[rev-vdW-DF2//r2SCAN+rVV10] clean Cu(111) surface, reaction HfCp(OMe)3 → Hf(C5H5)(OMe)2* + OMe* (HfCp(OMe)3 = (cyclopentadienyl)trimethoxohafnium) at a full inhibitor layer of acetylacetone (enol) (bound by Hacac → C5H7O2* + ½ H2; 2.7 per nm²), less one molecule per cell,, 1.48 nm² of surface per supercell (remark: not checked against measurements; the inhibitors move aside, over an unknown barrier): reaction energy from the separated reactants to the adsorbed products = 0.16 eV
[r2SCAN+rVV10] Ru(0001), with a quarter layer of O in hcp hollows (2×2), bis(ethylcyclopentadienyl)ruthenium adsorbed on a full inhibitor layer of aniline (bound by aniline → C6H6N* + ½ H2; 4.0 per nm²), 1.76 nm² cell: closest H···C contact, H of the molecule to C of an inhibitor = 2.59 Å, elevation of the precursor's Ru above the highest non-hydrogen atom of the undisturbed layer = 2.2 Å, adsorbate net charge from Bader analysis = 0.00 e
[transition-state theory on optB88-vdW//r2SCAN+rVV10] amino-functionalized HfO2(001) (monoclinic phase, μ-NH2 coverage 3.8/nm², μ-OH coverage 3.8/nm²), reaction Ru(tmm)(CO)3 → Ru(tmm)(CO)2* + CO (Ru(tmm)(CO)3 = tricarbonyl(trimethylenemethane)ruthenium), lateral cell area 1.06 nm², under 10 Pa of gas (remark: r2SCAN+rVV10 missed its lab check on sticking probabilities; a lower path may exist; a lower, reacted state exists; the slab has a lower form): log10(r_net / s⁻¹) per site at 150 °C, competing reactions neglected = -11.0, log10(r_net / s⁻¹) per site at 250 °C, competing reactions neglected = -8.9, log10(r_net / s⁻¹) per site at 350 °C, competing reactions neglected = -7.4, log10(r_net / s⁻¹) per site at 450 °C, competing reactions neglected = -6.3
[r2SCAN+rVV10] clean W(110) surface, reaction [C4H10O3Si]H* + Hf(NMe2)4 → [C4H10O3Si]Hf(NMe2)3* + HNMe2 (Hf(NMe2)4 = tetrakis(dimethylamido)hafnium) at a full inhibitor layer of butyltrihydroxysilane (bound by Si(nBu)(OH)3 → SiC4H11O3* + ½ H2; 5.4 per nm²), less one molecule per cell,, 1.48 nm² of surface per supercell (remark: the reference layer relaxed to a lower form): qB(reacting O, TS) from Bader charge analysis = -1.59 e, qB(reacting H, TS) from Bader charge analysis = 0.51 e, qB(reacting Hf, TS) from Bader charge analysis = 2.40 e, qB(reacting N, TS) from Bader charge analysis = -1.23 e
[transition-state theory on optB88-vdW//r2SCAN+rVV10] clean (100)-oriented TiN surface, reaction [C4H9S]* + SiH3(NSi2H6) → NSi2H6* + [C4H9S]SiH3 at a full inhibitor layer of butanethiol (bound by BuSH → C4H9S* + ½ H2; 5.6 per nm²), less one molecule per cell,, lateral cell area 1.78 nm², under 10 Pa of gas (remark: not checked against measurements; a higher saddle may lie on the way; an unconfirmed saddle; its electronic state is in doubt; other bonds change too; the reference layer relaxed to a lower form; with estimated vibrations): log10(r_net / s⁻¹) per site at 150 °C, competing reactions neglected = -22.8, log10(r_net / s⁻¹) per site at 250 °C, competing reactions neglected = -19.1, log10(r_net / s⁻¹) per site at 350 °C, competing reactions neglected = -16.6
[transition-state theory on HSE06-D3(BJ)//r2SCAN+rVV10] α-cristobalite SiO2(101) with 4.9 single silanols per nm², HfCl4 adsorbed on a full inhibitor layer of (dimethylamino)trimethylsilane (bound by SiMe3(NMe2) + H* → SiC3H9* + C2H7N; 2.5 per nm²), less one molecule per cell,, 1.63 nm² cell (remark: not checked against measurements; with estimated vibrations): Arrhenius E_des for intact molecular desorption at 250 °C = 1.23 eV, common logarithm of k_des in s⁻¹ for the molecularly adsorbed species leaving intact at 150 °C = 3.4, common logarithm of k_des in s⁻¹ for the molecularly adsorbed species leaving intact at 250 °C = 6.2, common logarithm of k_des in s⁻¹ for the molecularly adsorbed species leaving intact at 350 °C = 8.1